hybrid DFT (HSE06) predicts that Ni on C's site in C in Fd-3m (charge 0, spin 1, about C3v symmetry, nucleus: C with 4 C at 1.51 to 1.55 Å, 2.61 Å from the atom with the most spin, mean of 3 alike) has an A_iso(¹³C) of 3.86 MHz, a ¹³C anisotropic hyperfine parameter b (A∥ = a + 2b) of 0.87 MHz, an integrated spin magnetization in the atom's Voronoi volume of 0.010 electrons, a site-projected net spin of s character (PAW sphere) of 0.001 electrons and a p-projected spin magnetization within the atom's PAW sphere of 0.006 electrons. hybrid DFT (HSE06) gives Mo on the Si site in 4H-SiC (4H polytype, charge 0, spin 1, on the quasi-cubic site of Si, about C3v symmetry, nucleus: C with 4 Si at 1.88 to 1.89 Å, 4.35 Å from the atom with the most spin, mean of 6 alike) an A_iso(¹³C) of 1.43 MHz, a ¹³C anisotropic hyperfine parameter b (A∥ = a + 2b) of 0.31 MHz, an integrated spin magnetization in the atom's Voronoi volume of 0.003 electrons and a p-projected spin magnetization within the atom's PAW sphere of 0.001 electrons.